DFT results

At the HSE06 hybrid DFT level, Au substituting for Cd (site 1 of 2) in CdHgSSe [Pm] (1 in 8) shows a calculated largest Eg near the Fermi energy of 0.772 eV and a calculated highest occupied to lowest unoccupied eigenvalue gap of 0.000 eV.
At the HSE06 hybrid DFT level, Sn substituting for Hf in monoclinic HfO2 (1 in 8) shows a calculated largest Eg near the Fermi energy of 5.344 eV and a calculated highest occupied to lowest unoccupied eigenvalue gap of 5.344 eV. As measured, undoped HfO2 (monoclinic, P21/c) has a band gap of 5.7 eV.
According to rVV10, neutral antisite Zr on the Hf sublattice in HfZrSe3Te [C2/m] (36-atom cell, from the pure elements) has a defect formation enthalpy ΔHf of -0.2 eV.
According to r2SCAN meta-GGA, a (100) slab of Mo2CoNi [I4/mmm] (7.4 Å film) has a mean NN distance of 2.539 Å, a slab thickness d between the centres of the outermost atoms of 5.495 Å and a minimum interatomic distance of 2.509 Å.
According to r2SCAN meta-GGA, a (10-10) slab of CoAg [P-3m1] (4.7 Å film) has a WF of 4.5 eV.
At the r2SCAN+D3(BJ) level, a neutral Nb vacancy in Nb3Mo13 [Pm-3m] (32-atom cell, Mo-rich) shows a defect formation enthalpy ΔHf of 3.9 eV.
At the HSE06 hybrid DFT level, the (10-10) surface of CaCd2 [P63/mmc] (10.3 Å film) shows a calculated E_gap of 0.0 eV.
At the r2SCAN+rVV10+SOC level, the (10-10) surface of HfZr2C3 [P-3m1] (11.4 Å film) shows a specific surface energy of 4.2 J m-2.